Computed values

Within DFT-PBEsol, SiH4 (silane) (#63) (on the lattice of GeH4) is found to have a mean distance to the nearest neighbour of 1.071 Å and a mean distance from the Si site to its 3 nearest neighbours of 2.204 Å.
InBSb2 (R3m) (at 4.5 GPa) was studied in DFT-r2SCAN, where its density of states within about 0.2 eV of the Fermi level equals 0.188 states/eV per atom and its mean Fermi velocity equals 4.525 10⁵ m/s.